Calculated properties

r2SCAN gives SmRhBi intermetallic (space group Pnma) (remark: 4f levels left out) a theoretical band gap of 0.0 eV.

HSE06 predicts that BeCdGe2P4 (space group I-42m) has a theoretical band gap of 0.9 eV.

HSE06 gives LiLa(CO3)2 (space group C2/c) a theoretical band gap of 6.9 eV.

HSE06 predicts that LaLuTa2(PO4)4(SO4)2 (space group P1) has a theoretical band gap of 4.8 eV.

HSE06 gives MoSi (space group P213) a theoretical band gap of 0.0 eV.

HSE06 predicts that Sr3SbBO3 (space group P6_3/mmc) has a theoretical band gap of 2.9 eV.

r2SCAN gives Mn8Ge (manganese germanide) (space group Fmmm) a theoretical band gap of 0.0 eV.

HSE06 predicts that NaGdMgWO6 (space group P2_1) has a theoretical band gap of 5.0 eV.

r2SCAN+rVV10 predicts that Ba2CdS3 (barium cadmium sulfide) (space group Pnma) has a theoretical band gap of 2.6 eV.

r2SCAN+rVV10 gives VSi7As8S8 (space group P1) a theoretical band gap of 0.7 eV.

HSE06 gives Sr4Sn3O10 (strontium tin oxide) (space group I4/mmm) a theoretical band gap of 3.6 eV.

HSE06+D3 gives Ag2ZnSiTe4 (space group I-42m) a theoretical band gap of 1.1 eV.